DFT-PBEsol gives S diffusion along the (11-21)[1-100] symmetric tilt grain boundary in hcp Ru (remark: the same calculation in r2SCAN missed its lab check) an activation energy for migration of the S–vacancy pair on Ru sites along [1-100] of 1.67 eV, an activation energy for migration of the S–vacancy pair on Ru sites along [11-2-6] of 1.80 eV, an energy barrier for S interstitial or interstitialcy migration along [1-100] of 0.85 eV and an energy barrier for S interstitial or interstitialcy migration along [11-2-6] of 1.07 eV.